crystal	case	theory	remark	result
a-InGaZnO (In:Ga:Zn = 2:1:3)	O atom (of a hydroxyl; neighbours Zn at 1.97 Å (which has 4 O), In at 2.14 Å (6 O); H at 1.004 Å; 1.0 Å from the defect) at interstitial H (charge -1; as a hydroxyl; nearest metals Zn at 2.3 Å, In at 2.5 Å, Zn at 2.6 Å, In at 2.8 Å and In at 2.8 Å)	LAK ΔSCF on r²SCAN geometries	a learned potential made the glass; it may ionize in a larger cell; metals trap two of the electrons, and in HSE06 such forms are almost never as stable as charge +1; without the cell's charged background, about 0.2 eV higher per unit of positive charge	oxygen 1s core-level binding energy minus its mean value in the film without defects 0.73 eV
(101) surface of α-cristobalite SiO2 with 4.9 Q³ silanols/nm²	band of the Si-O stretch of OH bonded to Si (mixed with the motion of the slab's own bonds; the lower in wavenumber of 2 such; one mode per cell) at the reacting site after the step O-SiMe3* + ZrCl4 → O-ZrCl3* + SiMe3Cl (earlier: SiMe3(NMe2) binds at O-H and loses NMe2 as HNMe2), cell covering 1.6 square nanometres	rev-vdW-DF2	the product may have lower forms	d_avg of the bonds involved in the stretching mode 1.646 angstrom